Calculated properties

| compound | case | theory | remark | result |
|---|---|---|---|---|
| amorphous In-Ga-Zn-O (In:Ga:Zn = 2:1:3) | Ga atom (with a share of the trapped electrons; neighbours O at 1.83, 1.94 and 1.98 Å; nearest metal In at 2.70 Å; 3.02 Å from the defect) at an O vacancy holding one H (charge -1; as H on metal; the missing O was bonded to 2 In, 1 Ga and 1 Zn; nearest metals In at 2.0 Å, In at 2.2 Å, Zn at 2.5 Å, Ga at 3.0 Å and Zn at 3.1 Å) | HSE06 ΔSCF on r2SCAN geometries | not checked against measurements; a learned potential made the glass; metals trap two of the electrons, and in HSE06 such forms are almost never as stable as charge +1; without the cell's charged background, about 0.2 eV higher per unit of positive charge | core-level Ga 2p binding-energy shift (relative to its element's mean in the defect-free film) -0.43 eV |
| amorphous Ga-Zn oxide (Ga:Zn = 5:1) | nearest metal to an H on metal at an O vacancy holding one H (charge -1; with two electrons trapped on metals) | LAK ΔSCF on r2SCAN geometries | not checked against measurements; a learned potential made the glass; without the cell's charged background, about 0.2 eV higher per unit of positive charge; some sites include a lasting rearrangement of the glass | core-level Ga 2p binding-energy shift (relative to its element's mean in the defect-free film, mean over 21 sites where that is Ga) -0.32 eV; core-level Ga 2p binding-energy shift (relative to its element's mean in the defect-free film, lowest of 21 sites where that is Ga) -0.77 eV; core-level Ga 2p binding-energy shift (relative to its element's mean in the defect-free film, highest of 21 sites where that is Ga) 0.42 eV; core-level Ga 2p binding-energy shift (relative to its element's mean in the defect-free film, mean over the 12 sites where it's bonded to 3 O and 1 H) -0.33 eV; core-level Ga 2p binding-energy shift (relative to its element's mean in the defect-free film, mean over the 9 sites where it's bonded to 4 O and 1 H) -0.30 eV |
| amorphous Ga-Zn oxide (Ga:Zn = 1:1) | Ga atom (with a share of the trapped electrons; neighbours O at 1.87, 1.88 and 1.95 Å; nearest metal Zn at 2.39 Å; 1.68 Å from the defect) at an O vacancy (charge 0; the missing O was bonded to 2 Ga and 1 Zn; nearest metals Ga at 1.7 Å, Zn at 1.9 Å, Ga at 2.9 Å, Ga at 3.0 Å and Ga at 3.6 Å) | LAK ΔSCF on r2SCAN geometries | not checked against measurements; a learned potential made the glass; includes a lasting rearrangement of the glass | core-level Ga 2p binding-energy shift (relative to its element's mean in the defect-free film) -0.41 eV |
| hexagonal GaN | Tc at the Ga position, charge 0, atom: Ga with 4 N at 1.95 to 1.98 Å, 5.0 Å from the defect | r2SCAN ΔSCF | such values missed their lab check, which had only other elements | core-level Ga 2p binding-energy shift (relative to the perfect crystal) 0.08 eV; initial-state part of the Ga 2p shift (relative to the perfect crystal) 0.09 eV; final-state (screening) part of the Ga 2p shift (relative to the perfect crystal) -0.01 eV |
| amorphous In-Ga oxide (In:Ga = 2:1) | Ga atom (with a share of the trapped electrons; neighbours O at 1.90, 1.90 and 1.91 Å; nearest metal In at 2.76 Å; 1.7 Å from the defect) at an O vacancy holding one H (charge -1; as H on metal; the missing O was bonded to 1 In and 2 Ga; nearest metals Ga at 1.7 Å, Ga at 1.9 Å, In at 1.9 Å, In at 3.2 Å and In at 3.3 Å) | r2SCAN ΔSCF | not checked against measurements; a learned potential made the glass; it may ionize in a larger cell; metals trap two of the electrons, and in HSE06 such forms are almost never as stable as charge +1; without the cell's charged background, about 0.2 eV higher per unit of positive charge | core-level Ga 2p binding-energy shift (relative to its element's mean in the defect-free film) -0.56 eV |
| a-In-Ga-O (cation ratio In:Ga = 3:1) | Ga atom (neighbours O at 1.78, 1.83, 1.84 and 1.93 Å; nearest metal In at 3.02 Å), defect-free, melt-quenched sample 6 | LAK ΔSCF on r2SCAN geometries | not checked against measurements; a learned potential made the glass | core-level Ga 2p binding-energy shift (relative to its element's mean in the defect-free film) -0.01 eV |
| amorphous In-Ga-Zn oxide (In:Ga:Zn = 1:1:2) | Ga atom (neighbours O at 1.83, 1.83, 1.83 and 1.93 Å; nearest metal Ga at 2.90 Å; 2.41 Å from the defect) at interstitial H (charge +1; as a hydroxyl; nearest metals Ga at 2.4 Å, Zn at 2.5 Å, Ga at 2.7 Å, Zn at 2.8 Å and In at 2.9 Å) | LAK ΔSCF on r2SCAN geometries | not checked against measurements; a learned potential made the glass; without the cell's charged background, about 0.2 eV higher per unit of positive charge | core-level Ga 2p binding-energy shift (relative to its element's mean in the defect-free film) 0.58 eV |
| amorphous In-Ga-Zn-O (In:Ga:Zn = 3:2:1) | Ga atom (neighbours O at 1.85, 1.89, 1.97 and 2.18 Å; H at 1.67 Å; nearest metal In at 3.05 Å; 1.67 Å from the defect) at an O vacancy holding one H (charge +1; as H on metal; the missing O was bonded to 1 In, 1 Ga and 1 Zn; nearest metals Ga at 1.7 Å, In at 2.0 Å, Zn at 3.2 Å, Ga at 3.2 Å and In at 3.7 Å) | LAK ΔSCF on r2SCAN geometries | not checked against measurements; a learned potential made the glass; includes a lasting rearrangement of the glass; without the cell's charged background, about 0.2 eV higher per unit of positive charge | core-level Ga 2p binding-energy shift (relative to its element's mean in the defect-free film) 0.36 eV |